Calculations on Cd on Ga's site next to O on P's site in zinc-blende GaP (space group F-43m) (charge -2, Cs symmetry, local vibrational mode: the only one) with r2SCAN yield a fractional contribution of the defect's oxygen atom to the kinetic energy of the mode of 0.90, a greater of the fractional contributions to the mode kinetic energy from the 2 Ga neighbours 1.87 Å away from the O of the defect of 0.05, a fraction of the mode's kinetic energy on a Ga atom 1.87 Å from the defect's O atom (smaller fraction of 2 such atoms) of 0.05 and a tilt of the defect O atom's oscillation direction away from ⟨110⟩ of 0 degrees. With r2SCAN, we obtain for the H–vacancy complex (H_i–V_Al) in 2H-AlN (charge -1, C1 but nearly Cs symmetry, local vibrational mode: the 2nd highest of 3, a bend or wag of H across its bond to N) a fractional contribution of the defect's hydrogen atom to the kinetic energy of the mode of 0.88, a modal KE fraction (N neighbour, 1.03 Å from defect H) of 0.08 and a vibration angle of the defect's H atom with respect to the c-axis of 55 degrees. Calculations on the N–B complex (N_i–B_Ga) in wurtzite GaN (space group P63mc, #186) (charge +2, Cs symmetry, local vibrational mode: the highest of 11, shared by the defect's B and N) with r2SCAN yield a fractional contribution of the defect's nitrogen atom to the kinetic energy of the mode of 0.55, a fractional contribution of the defect's boron atom to the kinetic energy of the mode of 0.38, a fraction of the mode's kinetic energy on an N atom 1.40 Å from the defect N (larger fraction of 2 such atoms) of 0.03, a mode localization by kinetic energy fraction on the more weakly participating of 2 N neighbors 1.40 Å from the defect's N of 0.03 and a vibration angle of the defect's N atom with respect to the c-axis of 54 degrees. Calculations on the H–C complex (H_i–C_As) in cubic BAs (charge 0, C3v symmetry, local vibrational mode: the 2nd highest of 9, shared by the defect's H and C, 2-fold degenerate) with r2SCAN yield a fractional contribution of the defect's hydrogen atom to the kinetic energy of the mode of 0.50, a fractional contribution of the defect's carbon atom to the kinetic energy of the mode of 0.31, a mode KE fraction on one B at 1.70 Å from defect C (max. of 3 values) of 0.06, a mode KE fraction on one B at 1.70 Å from defect C (2nd highest of 3 values) of 0.06 and a 3rd highest kinetic energy distribution (KED) fraction among the 3 boron atoms 1.70 Å from the defect's carbon of 0.06. Calculations on B on Si's site next to C on Si's site in 3C-SiC (space group F-43m) (3C polytype, charge +1, Cs symmetry, local vibrational mode: the 6th highest of 6, mostly of atoms other than the defect's C and B, in a phonon gap) with r2SCAN (remark: the structure may be metastable in r2SCAN) yield a greater of the fractional contributions to the mode kinetic energy from the 2 C neighbours 1.64 Å away from the B of the defect of 0.31, a fraction of the mode's kinetic energy on a C atom 1.64 Å from the defect's B atom (smaller fraction of 2 such atoms) of 0.30, a fractional contribution of the defect's boron atom to the kinetic energy of the mode of 0.08 and a proportion of the vibrational mode's kinetic energy localised on one carbon atom 1.63 Å from the defect's carbon of 0.03. With r2SCAN, we obtain for the Se–N complex (Se_S–N_S) in 2H-MoS2 (space group P63/mmc, #194) (2H polytype, at the measured lattice, charge 0, C1 symmetry, local vibrational mode: the highest of 4) a fractional contribution of the defect's nitrogen atom to the kinetic energy of the mode of 0.87, a greater of the fractional contributions to the mode kinetic energy from the 2 Mo neighbours 2.00 Å away from the N of the defect of 0.03, a fraction of the mode's kinetic energy on a Mo atom 2.00 Å from the defect's N atom (smaller fraction of 2 such atoms) of 0.03, a kinetic energy distribution (KED) fraction for one molybdenum atom 2.01 Å from the defect's nitrogen of 0.02 and a vibration angle of the defect's N atom with respect to the c-axis of 4 degrees. Calculations on the O–N complex (O_P–N_P) in zinc-blende InP (charge -1, C1 but nearly Cs symmetry, local vibrational mode: the 2nd highest of 5) with r2SCAN yield a fractional contribution of the defect's nitrogen atom to the kinetic energy of the mode of 0.94, a modal KE fraction (In neighbour, 2.22 Å from defect N) of 0.02 and a tilt of the defect N atom's oscillation direction away from ⟨110⟩ of 1 degrees. With r2SCAN, we obtain for Si on Al's site next to Si on Al's site in zinc-blende AlAs (space group F-43m) (charge 0, Cs symmetry, local vibrational mode: the 4th highest of 6 found about its light atoms, mostly of atoms other than the defect's Si and Si, in a phonon gap) (remark: the defect has a further local mode, which wasn't calculated) a modal KE fraction (Al neighbour, 2.98 Å from defect Si) of 0.31, a modal KE fraction (Al neighbour, 2.96 Å from defect Si) of 0.30, a squared amplitude of the normalized mass-weighted eigenvector on a nearby As atom (larger value of 2 such atoms) of 0.09, a squared amplitude of the normalized mass-weighted eigenvector on a nearby As atom (smaller value of 2 such atoms) of 0.09 and an E_kin(atom)/E_kin(mode) for the defect Si farther from its nearest As of 0.02. Calculations on the vacancy–N complex (V_Y–N_O) in bixbyite Y2O3 (charge +2, C1 symmetry, local vibrational mode: the 2nd highest of 3, an asymmetric O-N-O stretch) with r2SCAN yield a fractional contribution of the defect's nitrogen atom to the kinetic energy of the mode of 0.63, a modal KE fraction (O neighbour, 1.27 Å from defect N) of 0.25, a modal KE fraction (O neighbour, 1.26 Å from defect N) of 0.11 and a tilt of the defect N atom's oscillation direction away from ⟨110⟩ of 6 degrees. Calculations on the Si–Si complex (Si_In–Si_In) in bixbyite In2O3 (space group Ia-3, #206) (charge +2, C1 symmetry, local vibrational mode: the 3rd highest of 8 found about its light atoms) with r2SCAN (remark: further local modes may be missing) yield a modal KE fraction (O neighbour, 1.68 Å from defect Si) of 0.52, an E_kin(atom)/E_kin(mode) for the defect Si farther from its nearest O of 0.23, a modal KE fraction (O neighbour, 1.69 Å from defect Si) of 0.12, a fractional contribution to the mode's kinetic energy from the defect silicon atom whose nearest oxygen neighbour is closer of 0.06, a modal KE fraction (O neighbour, 1.70 Å from defect Si) of 0.03 and a θ from ⟨110⟩ of the displacement of the defect's Si more distant from its nearest O of 17 degrees. Calculations on Be on Ga's site next to interstitial Li in zinc-blende GaAs (space group F-43m) (charge 0, C3v symmetry, local vibrational mode: the 2nd highest of 4, 2-fold degenerate) with r2SCAN (remark: may depend on the cell's size and k-points) yield a fractional contribution of the defect's beryllium atom to the kinetic energy of the mode of 0.86, a fractional contribution of the defect's lithium atom to the kinetic energy of the mode of 0.06, a fractional contribution to the mode's kinetic energy from the largest contributor of 3 arsenic atoms 2.35 Å from the defect's beryllium of 0.02, a kinetic energy distribution (KED) fraction for the 2nd most contributing of 3 As atoms located 2.35 Å from the defect Be of 0.02 and a kinetic energy distribution (KED) fraction for the 3rd most contributing of 3 As atoms located 2.35 Å from the defect Be of 0.02. Calculations on the H–Mg complex (H_i–Mg_Al) in rhombohedral perovskite LaAlO3 (charge -2, C1 symmetry, local vibrational mode: the 2nd highest of 3) with r2SCAN (remark: may depend on the cell's size and k-points) yield a fractional contribution of the defect's hydrogen atom to the kinetic energy of the mode of 0.94, a kinetic energy distribution (KED) fraction for the more strongly contributing of 2 O atoms located 2.04 Å from the defect H of 0.03, a fraction of the mode's kinetic energy on an O atom 2.04 Å from the defect's H (smaller fraction of 2 such atoms) of 0.02 and a vibration angle of the defect's H atom with respect to the c-axis of 87 degrees. With r2SCAN, we obtain for Si on In's site next to a vacancy of Ga in CuAu-I ordered InGaAs2 (space group P-4m2) (In and Ga in alternate (001) planes (the real alloy is mostly random), charge -2, C1 symmetry, local vibrational mode: the 2nd highest of 3) a fractional contribution of the defect's silicon atom to the kinetic energy of the mode of 0.82, a modal KE fraction (As neighbour, 2.44 Å from defect Si) of 0.07, a modal KE fraction (As neighbour, 2.42 Å from defect Si) of 0.06 and a vibration angle of the defect's Si atom with respect to the c-axis of 72 degrees. Calculations on the vacancy–P complex (V_Si–P_Si) in zircon-type ZrSiO4 (charge -3, Cs symmetry, local vibrational mode: the only one) with r2SCAN (remark: may lie within the host's longitudinal optical band) yield a fractional contribution of the defect's phosphorus atom to the kinetic energy of the mode of 0.30, a fractional contribution to the mode's kinetic energy from the largest contributor of 3 oxygen atoms 1.53 Å from the defect's phosphorus of 0.14, a kinetic energy distribution (KED) fraction for the 2nd most contributing of 3 O atoms located 1.53 Å from the defect P of 0.12, a kinetic energy distribution (KED) fraction for the 3rd most contributing of 3 O atoms located 1.53 Å from the defect P of 0.12, a modal KE fraction (O neighbour, 1.54 Å from defect P) of 0.07 and a vibration angle of the defect's P atom with respect to the c-axis of 6 degrees. With r2SCAN, we obtain for the Ga–C complex (Ga_Hf–C_O) in ordered Hf0.5Zr0.5O2 (space group Pc, #7) (polar orthorhombic phase, Hf and Zr in alternate (001) planes, charge +3, at a 3-fold site of O, C1 symmetry, local vibrational mode: the 2nd highest of 4) (remark: the structure may be metastable in r2SCAN) a fractional contribution of the defect's carbon atom to the kinetic energy of the mode of 0.64, a modal KE fraction (O neighbour, 1.40 Å from defect C) of 0.20 and a modal KE fraction (O neighbour, 1.43 Å from defect C) of 0.06.